[PBE] ScIn2N3 in Cmc21, #36, (1 0 0) facet, 5.3 Å film: ionization potential = 5.09 eV
[r2SCAN] zinc-blende AlP, (1 1 0) facet, 7.8 Å film: calculated band gap = 1.79 eV [expt.: bulk AlP (F-43m): band gap = 2.45 eV (300 K)]
[PW91] δ-WN in P-6m2, #187, (11-20) facet, 10.0 Å film (remark: doubtful: it includes the strain energy of another functional's geometry): surface energy = 1.80 J/m²
[rVV10] WMo3S4Te4 in P3m1, #156, S-site P (site 3 of 4), 1 in 16 (remark: doubtful): net spin moment of the cell = 0.248 μB, largest spin moment on one atom = 0.034 μB